Simulation summary

At the r2SCAN+SOC level, zinc-blende niobium nitride (remark: doubtful: it includes the strain energy of another functional's geometry) shows a ΔE relative to the WC-type structure of 468.6 meV/atom.
At the MACE-MPA-0 (machine-learned potential) level, WP [P63mc] shows a ΔE relative to the WC-type structure of 371.7 meV/atom.
According to PET-OMat-S (machine-learned potential), MoP [F-43m] has a ΔE relative to the WC-type structure of 892.0 meV/atom.